First-principles data

## SiCl4 (silicon tetrachloride) (I-43m, #217), using the SiBr4 cell parameters
M06-2X results
theoretical band gap Eg: 9.76 eV

## FeN2Ti7 (Fm-3m, #225)
HSE06 results
remark: not the ground state
theoretical band gap Eg: 0.00 eV

## Co2Ge3La2PbSi2 (Ima2, #46)
HSE06 results
theoretical band gap Eg: 0.00 eV

## CuZrF6 (I4/m)
HSE06 results
theoretical band gap Eg: 4.36 eV